Calculations on cubic spinel zinc indate with a fit to the RPA's screening (on r2SCAN's bands) yield an inverse screening length μ of 1.39 Å⁻¹.
With r²SCAN, we obtain for BaCaMgP2 (space group #156) a volume of 28.1 Å³/atom.